Relaxed structures from a DFT study of CHOH adsorbed on Mo(110) precovered with 10.7 CO per nm²

They can include metastable forms and reference structures, such as a clean host or a free molecule. Learned potentials proposed many of the starting structures, and made any amorphous part.

A slab (C13H2Mo64O13), relaxed in rev-vdW-DF2 with the first 32 atoms held:
92
Lattice="10.9074 0 0 -3.6358 10.2836 0 0 0 22.5" pbc="T T F"
Mo 0 0 6
Mo 2.727 0 6
Mo 5.454 0 6
Mo 8.181 0 6
Mo -0.909 2.571 6
Mo 1.818 2.571 6
Mo 4.545 2.571 6
Mo 7.272 2.571 6
Mo -1.818 5.142 6
Mo 0.909 5.142 6
Mo 3.636 5.142 6
Mo 6.363 5.142 6
Mo -2.727 7.713 6
Mo 0 7.713 6
Mo 2.727 7.713 6
Mo 5.454 7.713 6
Mo 0.909 1.285 8.226
Mo 3.636 1.285 8.226
Mo 6.363 1.285 8.226
Mo 9.089 1.285 8.226
Mo 0 3.856 8.226
Mo 2.727 3.856 8.226
Mo 5.454 3.856 8.226
Mo 8.181 3.856 8.226
Mo -0.909 6.427 8.226
Mo 1.818 6.427 8.226
Mo 4.545 6.427 8.226
Mo 7.272 6.427 8.226
Mo -1.818 8.998 8.226
Mo 0.909 8.998 8.226
Mo 3.636 8.998 8.226
Mo 6.363 8.998 8.226
Mo 5.436 0.026 10.435
Mo 3.645 5.161 10.42
Mo 0.011 7.722 10.44
Mo 5.47 7.697 10.437
Mo 8.179 7.692 10.441
Mo -0.906 10.278 10.444
Mo 8.182 0.001 10.479
Mo 1.812 2.564 10.47
Mo 4.546 2.565 10.46
Mo 7.265 2.576 10.459
Mo 9.987 2.575 10.49
Mo -1.813 5.134 10.455
Mo 0.905 5.144 10.464
Mo 6.362 5.131 10.453
Mo 2.745 7.744 10.452
Mo -3.622 10.281 10.466
Mo 0.945 1.234 12.636
Mo 9.102 1.286 12.641
Mo 3.624 9.003 12.593
Mo 3.649 1.286 12.723
Mo 6.339 1.254 12.689
Mo 2.701 3.813 12.665
Mo -0.022 3.862 12.696
Mo 5.431 3.871 12.697
Mo 8.121 3.865 12.734
Mo -0.917 6.41 12.668
Mo 1.782 6.365 12.701
Mo 4.551 6.441 12.669
Mo 7.306 6.449 12.701
Mo -1.767 9.006 12.682
Mo 0.888 8.967 12.677
Mo 6.411 9.021 12.673
C 2.044 2.531 14.094
C 9.478 2.893 14.129
C 3.989 7.306 14.418
C 6.979 0.645 14.506
C 4.587 4.328 14.499
C 6.261 9.855 14.504
C 7.384 4.19 14.602
C 1.663 5.544 14.554
C 6.799 7.069 14.574
C 1.124 8.424 14.626
C 4.272 1.069 14.651
C -1.265 6.443 14.688
C -1.756 9.389 14.694
H 9.162 2.022 14.758
O -0.513 3.674 14.86
O 1.511 2.132 15.132
H 0.193 3.084 15.299
O 3.845 7.622 15.533
O 7.208 0.429 15.627
O 4.328 4.43 15.63
O 6.264 10.168 15.626
O 7.226 4.253 15.75
O 1.589 5.274 15.682
O 6.691 7.207 15.722
O 4.387 1.055 15.802
O -1.35 6.422 15.837
O 1.16 8.297 15.775
O -1.742 9.534 15.837

A slab (C13H2Mo64O13), relaxed in rev-vdW-DF2 with the first 32 atoms held:
92
Lattice="10.9074 0 0 -3.6358 10.2836 0 0 0 22.5" pbc="T T F"
Mo 0 0 6
Mo 2.727 0 6
Mo 5.454 0 6
Mo 8.181 0 6
Mo -0.909 2.571 6
Mo 1.818 2.571 6
Mo 4.545 2.571 6
Mo 7.272 2.571 6
Mo -1.818 5.142 6
Mo 0.909 5.142 6
Mo 3.636 5.142 6
Mo 6.363 5.142 6
Mo -2.727 7.713 6
Mo 0 7.713 6
Mo 2.727 7.713 6
Mo 5.454 7.713 6
Mo 0.909 1.285 8.226
Mo 3.636 1.285 8.226
Mo 6.363 1.285 8.226
Mo 9.089 1.285 8.226
Mo 0 3.856 8.226
Mo 2.727 3.856 8.226
Mo 5.454 3.856 8.226
Mo 8.181 3.856 8.226
Mo -0.909 6.427 8.226
Mo 1.818 6.427 8.226
Mo 4.545 6.427 8.226
Mo 7.272 6.427 8.226
Mo -1.818 8.998 8.226
Mo 0.909 8.998 8.226
Mo 3.636 8.998 8.226
Mo 6.363 8.998 8.226
Mo 5.437 0.026 10.436
Mo 3.644 5.16 10.42
Mo 0.011 7.723 10.44
Mo 5.469 7.696 10.435
Mo 8.179 7.692 10.44
Mo -0.906 10.278 10.444
Mo 8.183 0.002 10.479
Mo 1.812 2.564 10.47
Mo 4.547 2.565 10.46
Mo 7.265 2.575 10.46
Mo 9.987 2.576 10.491
Mo -1.813 5.134 10.454
Mo 0.906 5.144 10.464
Mo 6.362 5.131 10.452
Mo 2.745 7.744 10.453
Mo -3.622 10.281 10.466
Mo 0.946 1.236 12.636
Mo 9.102 1.288 12.642
Mo 3.628 9.004 12.593
Mo 3.652 1.288 12.723
Mo 6.342 1.256 12.691
Mo 2.702 3.816 12.664
Mo -0.022 3.865 12.694
Mo 5.434 3.874 12.696
Mo 8.125 3.869 12.735
Mo -0.916 6.413 12.666
Mo 1.783 6.367 12.701
Mo 4.554 6.443 12.668
Mo 7.309 6.453 12.7
Mo -1.767 9.011 12.682
Mo 0.889 8.969 12.678
Mo 6.412 9.025 12.673
C 2.061 2.522 14.094
C 9.481 2.894 14.133
C 4.026 7.311 14.427
C 7.006 0.638 14.496
C 4.603 4.328 14.504
C 6.305 9.875 14.501
C 4.298 1.073 14.644
C 7.398 4.207 14.603
C 1.694 5.535 14.551
C 6.84 7.09 14.579
C 1.165 8.421 14.619
C -1.223 6.437 14.694
C -1.706 9.382 14.695
H 9.156 2.036 14.772
O -0.498 3.672 14.855
O 1.526 2.128 15.133
H 0.208 3.079 15.293
O 3.891 7.623 15.543
O 7.245 0.419 15.614
O 4.348 4.428 15.635
O 6.321 10.192 15.622
O 1.624 5.264 15.679
O 6.745 7.233 15.727
O 4.421 1.059 15.794
O 7.242 4.276 15.752
O -1.299 6.415 15.843
O 1.213 8.296 15.769
O -1.683 9.526 15.838

A slab (C13H2Mo64O13), relaxed in rev-vdW-DF2 with the first 32 atoms held:
92
Lattice="10.9074 0 0 -3.6358 10.2836 0 0 0 22.5" pbc="T T F"
Mo 0 0 6
Mo 2.727 0 6
Mo 5.454 0 6
Mo 8.181 0 6
Mo -0.909 2.571 6
Mo 1.818 2.571 6
Mo 4.545 2.571 6
Mo 7.272 2.571 6
Mo -1.818 5.142 6
Mo 0.909 5.142 6
Mo 3.636 5.142 6
Mo 6.363 5.142 6
Mo -2.727 7.713 6
Mo 0 7.713 6
Mo 2.727 7.713 6
Mo 5.454 7.713 6
Mo 0.909 1.285 8.226
Mo 3.636 1.285 8.226
Mo 6.363 1.285 8.226
Mo 9.089 1.285 8.226
Mo 0 3.856 8.226
Mo 2.727 3.856 8.226
Mo 5.454 3.856 8.226
Mo 8.181 3.856 8.226
Mo -0.909 6.427 8.226
Mo 1.818 6.427 8.226
Mo 4.545 6.427 8.226
Mo 7.272 6.427 8.226
Mo -1.818 8.998 8.226
Mo 0.909 8.998 8.226
Mo 3.636 8.998 8.226
Mo 6.363 8.998 8.226
Mo 7.279 2.566 10.448
Mo 0.896 5.12 10.434
Mo 0.001 7.71 10.431
Mo 2.695 7.705 10.429
Mo -0.885 10.281 10.434
Mo 1.816 10.276 10.441
Mo 4.539 10.27 10.435
Mo 1.81 2.549 10.469
Mo 4.556 2.58 10.453
Mo 9.979 2.591 10.489
Mo 3.644 5.15 10.466
Mo 6.388 5.143 10.456
Mo 9.079 5.139 10.456
Mo -2.717 7.71 10.464
Mo 5.431 7.693 10.452
Mo -3.632 10.277 10.471
Mo 0.947 1.265 12.599
Mo 4.558 6.482 12.602
Mo 3.652 1.257 12.692
Mo 6.373 1.3 12.688
Mo 9.081 1.349 12.668
Mo -0.001 3.835 12.699
Mo 2.716 3.868 12.677
Mo 5.447 3.859 12.689
Mo 8.154 3.893 12.725
Mo -0.882 6.433 12.661
Mo 1.869 6.498 12.699
Mo 7.258 6.476 12.713
Mo -1.776 8.96 12.676
Mo 0.944 9.013 12.687
Mo 3.685 9.059 12.66
Mo 6.405 9.078 12.702
C 10.416 0.117 14.245
C 8.992 2.642 14.358
C 1.888 4.364 14.443
C 4.656 4.536 14.429
C 6.323 7.232 14.378
C 2.762 1.626 14.468
C 5.836 1.921 14.547
C 2.462 7.124 14.543
C 7.621 4.633 14.553
C 3.914 9.749 14.571
C -0.577 6.219 14.668
C -1.955 8.708 14.711
C 0.799 9.516 14.666
O -0.647 3.196 14.759
H 8.423 2.386 15.265
O 10.644 0.499 15.352
H -0.169 2.588 15.375
O 5.984 7.419 15.484
O 2.429 1.694 15.585
O 1.649 4.439 15.583
O 4.495 4.815 15.551
O 5.73 2.087 15.694
O 7.473 4.862 15.685
O 2.689 7.27 15.674
O 4.04 9.99 15.698
O -0.496 6.143 15.815
O 0.805 9.658 15.812
O -2.067 8.638 15.854

A slab (C13H2Mo64O13), relaxed in rev-vdW-DF2 with the first 32 atoms held:
92
Lattice="10.9074 0 0 -3.6358 10.2836 0 0 0 22.5" pbc="T T F"
Mo 0 0 6
Mo 2.727 0 6
Mo 5.454 0 6
Mo 8.181 0 6
Mo -0.909 2.571 6
Mo 1.818 2.571 6
Mo 4.545 2.571 6
Mo 7.272 2.571 6
Mo -1.818 5.142 6
Mo 0.909 5.142 6
Mo 3.636 5.142 6
Mo 6.363 5.142 6
Mo -2.727 7.713 6
Mo 0 7.713 6
Mo 2.727 7.713 6
Mo 5.454 7.713 6
Mo 0.909 1.285 8.226
Mo 3.636 1.285 8.226
Mo 6.363 1.285 8.226
Mo 9.089 1.285 8.226
Mo 0 3.856 8.226
Mo 2.727 3.856 8.226
Mo 5.454 3.856 8.226
Mo 8.181 3.856 8.226
Mo -0.909 6.427 8.226
Mo 1.818 6.427 8.226
Mo 4.545 6.427 8.226
Mo 7.272 6.427 8.226
Mo -1.818 8.998 8.226
Mo 0.909 8.998 8.226
Mo 3.636 8.998 8.226
Mo 6.363 8.998 8.226
Mo 5.454 0.019 10.431
Mo 3.643 5.161 10.415
Mo 0.01 7.718 10.433
Mo 2.752 7.74 10.446
Mo 5.468 7.694 10.422
Mo 8.178 7.691 10.428
Mo 0.017 -0.001 10.467
Mo 2.733 -0.001 10.466
Mo 8.177 0.009 10.487
Mo 4.543 2.54 10.484
Mo 1.797 2.573 10.459
Mo 7.266 2.567 10.475
Mo 9.986 2.581 10.494
Mo -1.813 5.128 10.459
Mo 0.901 5.147 10.461
Mo 6.36 5.128 10.456
Mo 0.938 1.276 12.632
Mo 3.612 1.275 12.636
Mo 2.706 3.829 12.645
Mo 0.913 8.985 12.646
Mo 3.65 9.003 12.596
Mo 9.111 1.304 12.654
Mo 0.002 3.862 12.705
Mo 5.429 3.884 12.709
Mo 8.14 3.889 12.739
Mo -0.899 6.441 12.663
Mo 1.786 6.38 12.691
Mo 4.556 6.455 12.662
Mo 7.318 6.467 12.691
Mo -1.736 9.032 12.697
Mo 6.441 9.041 12.659
Mo 6.326 1.264 12.817
C 2.024 2.646 14.147
C 9.471 2.944 14.172
C 7.233 0.496 14.448
C 5.202 1.794 14.439
C 4.593 4.564 14.443
C 4.015 7.336 14.408
C 6.611 10.019 14.421
C 6.838 7.198 14.534
C 7.439 4.325 14.598
C 1.621 5.67 14.585
C 1.258 8.661 14.632
C -1.377 9.686 14.589
C -1.219 6.651 14.675
H 9.156 2.119 14.847
O -0.516 3.768 14.866
O 1.674 2.362 15.273
H 0.162 3.224 15.377
O 10.347 0.095 15.53
O 7.544 0.252 15.549
O 4.796 1.861 15.535
O 3.887 7.618 15.532
O 4.342 4.682 15.577
O 7.264 4.425 15.741
O 1.543 5.42 15.715
O 6.738 7.367 15.68
O -1.263 9.953 15.71
O -1.294 6.702 15.825
O 1.348 8.608 15.781

A slab (C13H2Mo64O13), relaxed in rev-vdW-DF2 with the first 32 atoms held:
92
Lattice="10.9074 0 0 -3.6358 10.2836 0 0 0 22.5" pbc="T T F"
Mo 0 0 6
Mo 2.727 0 6
Mo 5.454 0 6
Mo 8.181 0 6
Mo -0.909 2.571 6
Mo 1.818 2.571 6
Mo 4.545 2.571 6
Mo 7.272 2.571 6
Mo -1.818 5.142 6
Mo 0.909 5.142 6
Mo 3.636 5.142 6
Mo 6.363 5.142 6
Mo -2.727 7.713 6
Mo 0 7.713 6
Mo 2.727 7.713 6
Mo 5.454 7.713 6
Mo 0.909 1.285 8.226
Mo 3.636 1.285 8.226
Mo 6.363 1.285 8.226
Mo 9.089 1.285 8.226
Mo 0 3.856 8.226
Mo 2.727 3.856 8.226
Mo 5.454 3.856 8.226
Mo 8.181 3.856 8.226
Mo -0.909 6.427 8.226
Mo 1.818 6.427 8.226
Mo 4.545 6.427 8.226
Mo 7.272 6.427 8.226
Mo -1.818 8.998 8.226
Mo 0.909 8.998 8.226
Mo 3.636 8.998 8.226
Mo 6.363 8.998 8.226
Mo 8.17 0.002 10.427
Mo 0.897 5.121 10.431
Mo 9.076 5.137 10.448
Mo -2.711 7.706 10.443
Mo 0.006 7.709 10.433
Mo 2.704 7.707 10.427
Mo -0.875 10.277 10.429
Mo 1.816 10.278 10.443
Mo 10.9 0.001 10.481
Mo 1.813 2.548 10.467
Mo 4.554 2.577 10.455
Mo 7.284 2.563 10.461
Mo 9.973 2.6 10.491
Mo 6.388 5.145 10.458
Mo 3.648 5.156 10.465
Mo 5.453 7.715 10.481
Mo 0.938 1.259 12.585
Mo -0.877 6.421 12.632
Mo 4.543 6.465 12.605
Mo 6.378 9.011 12.635
Mo 3.637 1.268 12.694
Mo 6.366 1.29 12.687
Mo 9.133 1.327 12.741
Mo 0.005 3.86 12.685
Mo 2.709 3.877 12.682
Mo 5.439 3.857 12.699
Mo 8.137 3.885 12.737
Mo 7.268 6.45 12.707
Mo 1.877 6.499 12.707
Mo -1.792 8.964 12.657
Mo 0.937 9.006 12.689
Mo 3.673 9.065 12.655
C 6.259 7.244 14.304
C 10.067 0.716 14.42
C 2.668 1.716 14.416
C 8.954 2.786 14.43
C 1.826 4.45 14.399
C 4.597 4.54 14.415
C 5.811 1.916 14.539
C 7.511 4.688 14.526
C 2.298 7.187 14.575
C 0.592 9.559 14.623
C 3.772 9.72 14.591
C -0.729 6.399 14.674
C -2.216 8.911 14.653
O -0.733 3.425 14.782
H 8.408 2.498 15.34
O 5.893 7.49 15.395
O 10.407 0.574 15.535
O 2.3 1.793 15.526
O 1.558 4.535 15.538
O 4.421 4.83 15.534
H -0.256 3.047 15.558
O 5.684 2.084 15.685
O 7.35 4.911 15.66
O 2.465 7.345 15.713
O 3.854 9.934 15.728
O -0.68 6.38 15.824
O -2.351 8.845 15.796
O 0.541 9.706 15.77
